Calculated properties

[rev-vdW-DF2] Br/Mo(111) adlayer system with atomic Br, lateral cell area: 1.2 nm² (remark: lies above a mixture of thinner and denser layers in rev-vdW-DF2): mean formation energy per adsorbate (2.5 per nm², against Br2(g)) = -2.89 eV
[RPBE//rev-vdW-DF2] CN overlayer on θ-CuAl2(001) with Al termination, lateral cell area: 1.46 nm² (remark: not checked against measurements; the surface itself rearranges; at best metastable in rev-vdW-DF2; may be far too high, as forms that rebuild the surface were set aside): mean formation energy per adsorbate (10.9 per nm², against CH4(g), NH3(g) and H2(g)) = 3.14 eV, mean formation energy per adsorbate (12.3 per nm², against CH4(g), NH3(g) and H2(g)) = 3.26 eV
[r2SCAN+rVV10//rev-vdW-DF2] an adlayer of CH3O on Ni/Si-terminated NiSi(111), 1.16 nm² cell (remark: not checked against measurements; the surface itself rearranges; may be far too high, as forms that rebuild the surface were set aside): mean formation energy per adsorbate (11.2 per nm², against CH4(g), H2O(g) and H2(g)) = 0.63 eV
[RPBE//rev-vdW-DF2] CHC(ads) on Ti5Si3(0001), mixed Si–Ti termination, lateral cell area: 1.44 nm² (remark: not checked against measurements; its magnetic state may differ from rev-vdW-DF2's; the program warned about an electronic state): mean formation energy per adsorbate (0.7 per nm², against CH4(g) and H2(g)) = 1.69 eV, mean formation energy per adsorbate (2.8 per nm², against CH4(g) and H2(g)) = 2.26 eV, mean formation energy per adsorbate (3.5 per nm², against CH4(g) and H2(g)) = 2.59 eV, mean formation energy per adsorbate (5.6 per nm², against CH4(g) and H2(g)) = 3.17 eV, mean formation energy per adsorbate (6.9 per nm², against CH4(g) and H2(g)) = 3.52 eV
[RPBE//rev-vdW-DF2] adlayer of dmap on Al/Ni-terminated NiAl(110), 0.94 nm² cell, dmap: 1-dimethylamino-2-propoxide (remark: not checked against measurements; the surface itself rearranges; a forced packing, past saturation): mean formation energy per adsorbate (5.3 per nm², against CH4(g), H2O(g), NH3(g) and H2(g)) = 7.35 eV
[rev-vdW-DF2] NH2* on Rh(111), lateral cell area: 1.01 nm² (remark: the surface itself rearranges; at best metastable in rev-vdW-DF2; a forced packing, past saturation; lies above a mixture of thinner and denser layers in rev-vdW-DF2): mean formation energy per adsorbate (13.9 per nm², against NH3(g) and H2(g)) = 0.50 eV
[rev-vdW-DF2] an adlayer of C2H5 on Al/Rh-terminated RhAl(110), 1.01 nm² cell (remark: not checked against measurements): mean formation energy per adsorbate (7.9 per nm², against CH4(g) and H2(g)) = 1.71 eV, mean formation energy per adsorbate (8.9 per nm², against CH4(g) and H2(g)) = 1.95 eV
[rev-vdW-DF2] an adlayer of N(CH3)2 on Si-terminated TaSi2(10-12), 1.53 nm² cell (remark: not checked against measurements; the surface itself rearranges): mean formation energy per adsorbate (4.6 per nm², against CH4(g), NH3(g) and H2(g)) = 1.09 eV, mean formation energy per adsorbate (5.2 per nm², against CH4(g), NH3(g) and H2(g)) = 1.27 eV, mean formation energy per adsorbate (5.9 per nm², against CH4(g), NH3(g) and H2(g)) = 1.50 eV
[rev-vdW-DF2] CH3C* on Pt(111), lateral cell area: 1.29 nm²: mean formation energy per adsorbate (0.8 per nm², against CH4(g) and H2(g)) = 0.78 eV, mean formation energy per adsorbate (3.1 per nm², against CH4(g) and H2(g)) = 0.92 eV, mean formation energy per adsorbate (4.7 per nm², against CH4(g) and H2(g)) = 1.05 eV, mean formation energy per adsorbate (6.2 per nm², against CH4(g) and H2(g)) = 1.24 eV, mean formation energy per adsorbate (7.8 per nm², against CH4(g) and H2(g)) = 1.46 eV, mean formation energy per adsorbate (8.6 per nm², against CH4(g) and H2(g)) = 1.60 eV
[optB88-vdW//rev-vdW-DF2] (CH3)3CN/Mo3Si(110) adlayer system with Si termination, lateral cell area: 1.35 nm² (remark: not checked against measurements; the surface itself rearranges; a forced packing, past saturation; may be far too high, as forms that rebuild the surface were set aside): mean formation energy per adsorbate (5.9 per nm², against CH4(g), NH3(g) and H2(g)) = 4.25 eV
[rev-vdW-DF2] CH(ads) on HfN(100), mixed Hf–N termination, lateral cell area: 1.03 nm² (remark: not checked against measurements; lies above a mixture of thinner and denser layers in rev-vdW-DF2; the program warned about an electronic state): mean formation energy per adsorbate (3.9 per nm², against CH4(g) and H2(g)) = 2.00 eV
[optB88-vdW//rev-vdW-DF2] layer of adsorbed C5H5 on a Ru(10-11) slab, lateral cell area: 0.93 nm² (remark: not checked against measurements; a forced packing, past saturation): mean formation energy per adsorbate (4.3 per nm², against CH4(g) and H2(g)) = 4.62 eV
[RPBE//rev-vdW-DF2] adlayer of atomic N on Mo/N-terminated β-Mo2N(001), lateral cell area: 1.08 nm² (remark: not checked against measurements; the surface itself rearranges): mean formation energy per adsorbate (9.3 per nm², against N2(g)) = -0.55 eV
[rev-vdW-DF2] an adlayer of atomic B on Ni(111), 0.85 nm² cell (remark: not checked against measurements; the surface itself rearranges; lies above a mixture of thinner and denser layers in rev-vdW-DF2; may be far too high, as forms that rebuild the surface were set aside): mean formation energy per adsorbate (9.4 per nm², against BH3(g) and H2(g)) = -1.35 eV
[rev-vdW-DF2] CN adlayer on the Al-terminated γ-TiAl(110) surface, lateral cell area: 1.37 nm² (remark: not checked against measurements; the surface itself rearranges; lies above a mixture of thinner and denser layers in rev-vdW-DF2): mean formation energy per adsorbate (5.8 per nm², against CH4(g), NH3(g) and H2(g)) = 1.40 eV, mean formation energy per adsorbate (7.3 per nm², against CH4(g), NH3(g) and H2(g)) = 1.42 eV
[optB88-vdW//rev-vdW-DF2] an adlayer of atomic Cl on Si-terminated tetragonal WSi2(112), 1.24 nm² cell (remark: not checked against measurements; the surface itself rearranges): mean formation energy per adsorbate (6.4 per nm², against Cl2(g)) = -2.17 eV, mean formation energy per adsorbate (8.0 per nm², against Cl2(g)) = -2.02 eV, mean formation energy per adsorbate (9.6 per nm², against Cl2(g)) = -1.89 eV, mean formation energy per adsorbate (10.5 per nm², against Cl2(g)) = -1.82 eV